PBE run on zirconium titanate (ZrTiO4) in Cmmm, orthorhombic, (100)-plane biaxial strain: +1.6%, cell clamped out of plane finished: mean nearest-neighbour distance = 2.023 Å, shortest bond length from Ti to its first coordination sphere = 1.987 Å, distance from titanium to the furthest atom in its first coordination sphere = 2.040 Å
rev-vdW-DF2 run on NbReSe4 in P-6m2, hexagonal, in the unit cell of NbReS4 finished: mean nearest-neighbour distance = 2.536 Å, average Se-site bond length (3 nearest neighbors) = 2.536 Å
PBE run on InGaNAs in R3m, rhombohedral, under +1.5% shear between [0001] and [1-100] finished: mean nearest-neighbour distance = 2.157 Å, shortest bond length from N to its first coordination sphere = 1.963 Å, distance from nitrogen to the furthest atom in its first coordination sphere = 1.963 Å
PBEsol run on HfZrSnSe6, sheet, +1.5% biaxial strain in its plane finished: mean nearest-neighbour distance = 2.651 Å, vertical height h between the lowest and highest atoms = 3.349 Å, shortest bond length from Se to its first coordination sphere = 2.611 Å, distance from selenium to the furthest atom in its first coordination sphere = 2.819 Å
PBEsol run on GeSi7 in Pm, monoclinic, under +3% shear between [010] and [100] finished: mean nearest-neighbour distance = 2.348 Å, shortest bond length from Si to its first coordination sphere = 2.339 Å, distance from silicon to the furthest atom in its first coordination sphere = 2.406 Å
rev-vdW-DF2 run on GeBi2Se2Te2, two-dimensional crystal finished: mean nearest-neighbour distance = 2.914 Å, vertical height h between the lowest and highest atoms = 10.96 Å, unit-cell parameter a = 4.198 Å, average Bi-site bond length (6 nearest neighbors) = 3.061 Å
PBEsol run on PdPt in Imm2, on the lattice of NiPt finished: mean nearest-neighbour distance = 2.605 Å, average Pd-site bond length (12 nearest neighbors) = 2.628 Å
PBE+D3(BJ) run on Ga4Se3S in P3m1 finished: mean nearest-neighbour distance = 2.445 Å, unit-cell parameter a = 3.739 Å, average Ga-site bond length (4 nearest neighbors) = 2.452 Å
PBE run on cupric oxide (CuO) in P4_2/mmc, tetragonal, in the unit cell of AgO finished: mean nearest-neighbour distance = 2.155 Å, average Cu-site bond length (4 nearest neighbors) = 2.155 Å
PBEsol run on K3Na2Cl5 in Immm, orthorhombic, +1% [010] uniaxial strain, lateral dimensions fixed finished: mean nearest-neighbour distance = 2.906 Å, shortest bond length from Cl to its first coordination sphere = 2.780 Å, distance from chlorine to the furthest atom in its first coordination sphere = 3.121 Å
PBE run on ferroelectric lithium niobate, (11-20)-plane biaxial strain: +2.4%, cell clamped out of plane finished: mean nearest-neighbour distance = 1.930 Å, shortest bond length from O to its first coordination sphere = 1.873 Å, distance from oxygen to the furthest atom in its first coordination sphere = 2.299 Å
PBE run on Ta2V2Se3STe4, two-dimensional crystal finished: mean nearest-neighbour distance = 2.570 Å, vertical height h between the lowest and highest atoms = 3.846 Å, unit-cell parameter a = 6.995 Å, lattice constant b = 12.13 Å, average V-site bond length (6 nearest neighbors) = 2.634 Å
PBEsol run on ZnAl2O4 spinel in Fd-3m, +2.25% uniaxial strain along [111], other dimensions held finished: mean nearest-neighbour distance = 1.938 Å, shortest bond length from Al to its first coordination sphere = 1.928 Å, distance from aluminum to the furthest atom in its first coordination sphere = 1.941 Å
PBEsol run on CrSnTe3, sheet finished: mean nearest-neighbour distance = 2.737 Å, vertical height h between the lowest and highest atoms = 3.427 Å, unit-cell parameter a = 6.963 Å, average Sn-site bond length (4 nearest neighbors) = 2.775 Å
PBEsol run on In2GaAlO6 in R3, rhombohedral, under +3% shear between [11-20] and [1-100] finished: mean nearest-neighbour distance = 1.959 Å, shortest bond length from Ga to its first coordination sphere = 1.941 Å, distance from gallium to the furthest atom in its first coordination sphere = 2.092 Å
PBEsol run on hafnium silicate (HfSiO4) in P-4m2, tetragonal, in the unit cell of HfTiO4 finished: mean nearest-neighbour distance = 1.937 Å, average Si-site bond length (4 nearest neighbors) = 1.900 Å
LDA run on Ge3Si3N8 in Imm2, orthorhombic, (001)-plane biaxial strain: +3%, cell clamped out of plane finished: mean nearest-neighbour distance = 1.875 Å, shortest bond length from Ge to its first coordination sphere = 1.879 Å, distance from germanium to the furthest atom in its first coordination sphere = 2.015 Å
PBE run on TaNb3C4 in Cmmm, +2% biaxial strain in the (001) plane, other dimensions held finished: mean nearest-neighbour distance = 2.260 Å, shortest bond length from C to its first coordination sphere = 2.251 Å, distance from carbon to the furthest atom in its first coordination sphere = 2.299 Å
PBEsol run on HfSiC2 in P6_3mc, hexagonal, in the unit cell of TiSiC2 finished: mean nearest-neighbour distance = 1.877 Å, average Hf-site bond length (4 nearest neighbors) = 2.042 Å
PBE+D3(BJ) run on SnSSe in P2_1/m, monoclinic, (100)-plane biaxial strain: +1.6%, cell clamped out of plane finished: mean nearest-neighbour distance = 2.648 Å, shortest bond length from Sn to its first coordination sphere = 2.604 Å, distance from tin to the furthest atom in its first coordination sphere = 2.736 Å
PBE+D3(BJ) run on hafnium ditelluride (HfTe2) in P-3m1, trigonal, (0001)-plane biaxial strain: +2%, cell clamped out of plane finished: mean nearest-neighbour distance = 2.888 Å, shortest bond length from Te to its first coordination sphere = 2.888 Å, distance from tellurium to the furthest atom in its first coordination sphere = 2.888 Å
PBE+D3(BJ) run on Sc3B5N8 in P3m1, on the lattice of Al3B5N8 finished: mean nearest-neighbour distance = 1.702 Å, average distance from the Sc site to its first coordination shell = 2.046 Å
r2SCAN run on LaPt3Ga2 in P6/mmm, hexagonal, (0001)-plane biaxial strain: +3%, cell clamped out of plane finished: mean nearest-neighbour distance = 2.730 Å, shortest bond length from Pt to its first coordination sphere = 2.606 Å, distance from platinum to the furthest atom in its first coordination sphere = 2.902 Å
PBEsol run on Hf3NiSi4 in Pm, monoclinic, (010)-plane biaxial strain: +2.25%, cell clamped out of plane finished: mean nearest-neighbour distance = 2.495 Å, shortest bond length from Hf to its first coordination sphere = 2.660 Å, distance from hafnium to the furthest atom in its first coordination sphere = 2.983 Å
rev-vdW-DF2 run on ZnFeSe2 in P-4m2, tetragonal, in the unit cell of MnFeSe2 finished: mean nearest-neighbour distance = 2.456 Å, average Zn-site bond length (8 nearest neighbors) = 2.481 Å
PBEsol run on PtAsF, two-dimensional crystal, +3% in-plane uniaxial strain perpendicular to the shortest lattice vector, other dimensions fixed finished: mean nearest-neighbour distance = 2.338 Å, vertical height h between the lowest and highest atoms = 2.486 Å, shortest bond length from Pt to its first coordination sphere = 2.309 Å, distance from platinum to the furthest atom in its first coordination sphere = 2.406 Å
PBEsol run on Ca2NI in R-3m, rhombohedral, -3% [11-20] uniaxial strain, lateral dimensions fixed finished: mean nearest-neighbour distance = 2.625 Å, shortest bond length from Ca to its first coordination sphere = 2.429 Å, distance from calcium to the furthest atom in its first coordination sphere = 2.487 Å
r2SCAN run on rubidium hexafluoroantimonate (RbSbF6) in R-3, rhombohedral, in the unit cell of RbAsF6 finished: mean nearest-neighbour distance = 2.017 Å, average Sb-site bond length (6 nearest neighbors) = 1.893 Å
PBEsol run on SiGe in P2_1/m, monoclinic, (001)-plane biaxial strain: +2%, cell clamped out of plane finished: mean nearest-neighbour distance = 2.398 Å, shortest bond length from Si to its first coordination sphere = 2.371 Å, distance from silicon to the furthest atom in its first coordination sphere = 2.440 Å
PBEsol run on MgCo6Ge6 in P6/mmm, hexagonal, (10-10)-plane biaxial strain: +1%, cell clamped out of plane finished: mean nearest-neighbour distance = 2.436 Å, shortest bond length from Ge to its first coordination sphere = 2.403 Å, distance from germanium to the furthest atom in its first coordination sphere = 2.609 Å
PBEsol run on rocksalt hafnium carbide in Fm-3m, cubic, (110)-plane biaxial strain: +1%, cell clamped out of plane finished: mean nearest-neighbour distance = 2.314 Å, shortest bond length from C to its first coordination sphere = 2.314 Å, distance from carbon to the furthest atom in its first coordination sphere = 2.326 Å
PBEsol run on CrTiCN in Cm, monoclinic, (001)-plane biaxial strain: +3.6%, cell clamped out of plane finished: mean nearest-neighbour distance = 2.105 Å, shortest bond length from Cr to its first coordination sphere = 2.077 Å, distance from chromium to the furthest atom in its first coordination sphere = 2.156 Å